First-principles data

Q: What does r2SCANh give for RaTi2O5 in Pnma?
A: The magnetic moment per atom is 0.00 Bohr magnetons per atom.

Q: What does r2SCAN give for Ga2O6Sr3 in R-3m?
A: The average volume per atom is 16.2 Å3/atom.

Q: What does r2SCAN give for LiIn5O8 in F-43m?
A: The largest eigenvalue of κ_lat (r2SCAN, phonon BTE, T = 300 K) is 11.72 W m-1 K-1.

Q: What does r2SCAN, harmonic give for K2PdTe2 in Immm?
A: The r2SCAN wavenumber of the lowest Γ-point optical phonon (negative when imaginary) is 50 1/cm, the r2SCAN frequency of the highest-lying Γ phonon before the LO-TO correction is 192 1/cm, the minimum r2SCAN phonon frequency at cell-doubling zone-boundary points (negative if imaginary) is 16 1/cm, the frequency of the most unstable phonon mode from r2SCAN (negative, or 0 if all modes are stable) is 0 1/cm, the maximum phonon frequency (r2SCAN) is 200 1/cm and the average phonon frequency ⟨ω⟩ calculated with r2SCAN is 104 1/cm.

Task: estimate the r2SCAN result for Cd4OSe3 in P-43m.
Answer: E_form -0.80 eV atom⁻¹

Task: estimate the r2SCAN result for O7Tb2V2 in Fd-3m.
Answer: B_0 214 GPa

Task: estimate the HSE06 result for β-GaS in P63/mmc.
Answer: calculated VBM–CBM gap 2.30 eV
Experiment gives it a band gap of 2.5 eV.

Q: What does r2SCAN give for the (0001) surface of Ba3Al5 in P63/mmc?
A: The γ_surf is 0.45 J/m^2.

Q: What does r2SCAN give for AlGaMn in Amm2?
A: The ratio of the second-largest to the largest principal plasma energy is 0.87, the flat-surface absorptance averaged over the solar spectrum is 51 %, the daylight transmittance at a film thickness of 200 nm is 0.00 %, the −ε_1/ε_2 at 555 nm is 0.00, the 555 nm reflectivity is 42 % and the reflectance difference between polarizations at 555 nm is 4 points.

Task: estimate the r2SCAN result for ferroelectric LiO3Ta in R3c.
Answer: largest eigenvalue of κ_lat (r2SCAN, phonon BTE, T = 300 K) 8.26 W m-1 K-1

Q: What does DD-RSH-CAM give for diopside (CaMgO6Si2)?
A: The calculated VBM–CBM gap is 9.24 eV.

Task: estimate the r2SCAN+rVV10 result for GaNaS2 in I-42d.
Answer: E_form -1.13 eV atom⁻¹

Q: What does r2SCAN give for SbSc3Se2 in P-3m1?
A: The average volume per atom is 22.0 Å3/atom.

Q: What does AMSET without the carriers' screening of phonons (r2SCAN's bands fitted to HSE06's, with spin-orbit coupling) give for GeLi2SrTe4 in I-42m?
A: The AMSET-calculated hole mobility μ_h at 600 K is 16 cm²/Vs, the maximum p-type power factor at 600 K from AMSET is 3.9 μW/(cm K²), the AMSET-predicted Seebeck coefficient α at n_h = 10¹⁹ cm⁻³ and T = 600 K is 311 μV/K, the ZT_max (p-type, T = 600 K, κ_ph assumed) is 0.20, the μ_h (AMSET, 600 K, second-best axis) is 20 cm²/Vs and the intrinsic hole–polar-phonon scattering rate at 600 K is 195.8 per ps.

Task: estimate the r2SCAN+rVV10 result for a NiSn2Sr(100) slab in Cmcm (non-spin-polarized).
Answer: work function 3.62 eV

Q: What does r2SCAN give for a CsLaSe2(10-14) slab in R-3m?
A: The γ_surf is 0.31 J/m^2.